DFT results

crystal; space group; method; remark; ΔH_f [eV atom⁻¹]; experimental value
La2PSe; C2/c; PET-OMAD-S (machine-learned potential); -; -1.73; -
PdSc2; Fd-3m; SOGGA; doubtful: it includes the strain energy of another functional's geometry; -0.62; -
BaCaCoNNa; Imma; SevenNet-0 (machine-learned potential); -; -0.13; -
B2V3; Cmcm; MACE-MPA-0 (machine-learned potential); doubtful: it relaxed to a cell whose proportions differ from the given one's by over 8%; -0.42; B2V3 (P4/mbm): formation enthalpy = -303.76 kJ/mol, or -0.62965 eV/atom (298 K)
HgMgSe2; Pmn21; mBEEF; -; -0.80; -
Ba2ThCu2Se5; C2/m; SevenNet-0 (machine-learned potential); -; -1.47; -
MoWTl2O8; Immm; DFT-r2SCAN; -; -1.54; -
Ca2CoMoO6; I4/m; DFT (LDA); doubtful: it includes the strain energy of another functional's geometry; -2.55; -
PdPt3Te3Se5; R3; MACE-MPA-0 (machine-learned potential); -; -0.27; -
LaLi2NaP2; P-3m1; r2SCAN+SOC; doubtful: it includes the strain energy of another functional's geometry; -1.09; -
HfTi7Mo6; Pm; DFT-HSE06; doubtful: it includes the strain energy of another functional's geometry; 0.02; -
AsBaHMg; P3m1; SevenNet-0 (machine-learned potential); -; -0.86; -
I2PSbSr4; P2/m; DFT-HSE06; -; -1.55; -
Ti2CuAl3; P63/mmc; MS1; doubtful: it includes the strain energy of another functional's geometry; -0.42; -
O3Ta2; R-3; DFT-PBEsol; -; -2.47; -
Li2O4PbRb2; C2/m; DFT-r2SCAN; -; -1.58; -
OS7Sn4; R3m; DFT-r2SCAN; -; -0.61; -
Si2Sn2Ti6Zr; R3m; PET-OMAD-S (machine-learned potential); -; -0.56; -
MgAu3Zn4; C2/m; DFT-PBEsol; -; -0.27; -
Hg2Se3Sn4Te3; Pm; DFT-r2SCAN; -; -0.28; -
HfSi2TaWZr; Pmn21; BLYP; doubtful: it includes the strain energy of another functional's geometry; -0.53; -
Mo3Nb2W; Cmmm; DFT-r2SCAN; -; -0.11; -
CoNi2Si5V; Imm2; DFT-r2SCAN; -; -0.41; -
FeIrTa3V3; R3; BEEF-vdW; -; -0.25; -